Calculated properties

crystal, symmetry, system, theory, remark, result
TaSnSSe₃, "Pm, No. 6", -, r²SCAN+rVV10, -, "near-Fermi-level density of states (DOS, window half-width ≈ 0.2 eV) 0.394 states/eV per atom"
Ca₂Pd₄InSn, "P-3m1, No. 164", "(10-10) surface, thickness t = 3.9 Å", rMS-RPBEl, -, work function φ 3.16 eV
Sn₂PtSe₆, "R-3, No. 148", -, vdW-DF3-opt2, -, direction-averaged hole mass m_h (harmonic mean) 0.236 m0
BaSrGe₃, "Cmcm, No. 63", "(100) surface, thickness t = 9.7 Å", HISS, -, work function φ 3.11 eV
Ba₃Ga₄Si₂, "C2/m, No. 12", "neutral native silicon interstitial (Siᵢ), 27-atom supercell", r2SCAN, -, greatest distance moved by any host atom 1.177 Å
dreyerite (bismuth vanadate), -, -, HISS, -, calculated largest energy gap near the Fermi level 4.377 eV; calculated electronic gap between occupied and empty levels 4.377 eV
Y₂HfZrN₄, "P2/m, No. 10", -, TM, doubtful, "near-Fermi-level density of states (DOS, window half-width ≈ 0.4 eV) 0.268 states/eV per atom"
V5Mo4Rh, P4/mmm, "(110) surface, 8.6 Å film", MACE-MPA-0 (machine-learned potential), -, surface energy σ 2.60 J/m^2